{"compound": "C₁₄H₂₂CoN₄O₁₂", "space_group": "P-1", "method": "r2SCAN+rVV10", "spontaneous magnetization [T]": 0.075}
{"compound": "Hf₄CoZn₃", "space_group": "P4/mmm", "method": "DFT (r2SCAN)", "spontaneous magnetization [T]": 0.11, "spin polarization P at the Fermi energy [%]": 44}